| Crystal | Case | Theory | Remark | Result |
|---|---|---|---|---|
| the gas-phase dissociation Bi(NH2)2⁺ → Bi(NH2)⁺ + NH2 | - | ωB97M-V//ωB97X-D3(BJ) | not checked against measurements | ΔE_diss(0 K) 2.71 eV |
| electron ionization of gaseous (SiCl3)2O with neutral loss of SiCl3O to leave SiCl3⁺ and 2 free electrons | parent molecule: hexachlorodisiloxane | PBE0-D3(BJ)//ωB97X-D3(BJ) | not checked against measurements | thermodynamic threshold (T = 0 K) 13.59 eV |
| amorphous Si3N4 surface with 4.3 NH2 nm⁻² and 4.3 NH nm⁻² | reaction [C5H8O2]H* + RuO4 → [C5H8O2]ORuO2(OH)* at a full inhibitor layer of pivalic acid (bound by tBuCOOH + NH2* → C5H9O2* + NH3; 3.4 per nm²), A = 1.16 nm², P = 10 Pa | transition-state theory on r2SCAN+rVV10 | not checked against measurements; an unconfirmed saddle; its edge-sharing tetrahedra may be unusually reactive; its electronic state is in doubt; one patch of a glass that a learned potential made; the slab has a lower form; with estimated vibrations | log10 of the net turnover frequency in s⁻¹ at 150 °C, neglecting competing reactions -9.9; log10 of the net turnover frequency in s⁻¹ at 250 °C, neglecting competing reactions -7.9; log10 of the net turnover frequency in s⁻¹ at 350 °C, neglecting competing reactions -6.5 |
| amorphous multicomponent oxide with In, Ga and Zn cations in a mole ratio of 3:1:1 | mean spectrum of 8 random O atoms, pristine, quenched model 3, 1 eV broadening, energies calibrated against the measured ZnO peak | LAK with a full core hole on r2SCAN geometries | not checked against measurements; a learned potential made the glass | X-ray absorption cross-section σ at O K-edge peak 1 of 2 0.93 Mb; absolute height of the 2nd of 2 peaks in the oxygen K-edge absorption spectrum 0.74 Mb |